First-principles data

| compound | symmetry | system | method | isomer shift against InSb (Sb) [mm/s] | quadrupole coupling (Sb) [mm/s] | field gradient Vzz (Sb) [×10²¹ V/m²] | field gradient's asymmetry (Sb) |
|---|---|---|---|---|---|---|---|
| Ni₃Sb | #59 | antimony-121 Mössbauer spectra | r2SCAN | 3.65 | 0.54 | -1.23 | 0.81 |
| arsenopyrite-type FeSbS | - | antimony-121 Mössbauer spectra | r2SCAN | -0.81 | -15.08 | 34.4 | 0.20 |
| Zr₁₀In₃Sb₃ | #189 | antimony-121 Mössbauer spectra | r2SCAN | 2.11 | 4.23 | -9.65 | 0.93 |
| Nb₄MoSb₄ | #87 | antimony-121 Mössbauer spectra | r2SCAN | 0.49 | 7.27 | -16.6 | 0.57 |